Simulation summary

Q: What does r²SCAN give for SiC (polytype 4H, P63mc) with 3.8×10²⁰ cm⁻³ of Bi impurities at 0.781% occupancy of the Si sublattice (periodic array of neutral dopants, site beside 4 C (quasi-cubic), at the undoped r2SCAN lattice, site symmetry 3m, no spin-orbit coupling) (remark: not checked against measurements; another form is close in energy, and other methods may prefer it)?
A: The Bi contribution to the conduction band minimum is 1.8 % and the Ec(minority spin) − Ec(majority spin) is 0.003 eV.